{"compound": "Ba2SO", "space_group": "Pmma", "method": "DFT-PBEsol", "volume [Å³ per atom]": 25.4}
{"compound": "hafnium titanium tin sulfide HfTiSnS6", "space_group": "R-3", "system": "R-3 order with 0% unlike pairs", "method": "r²SCAN+D3(BJ)", "volume [Å³ per atom]": 21.7}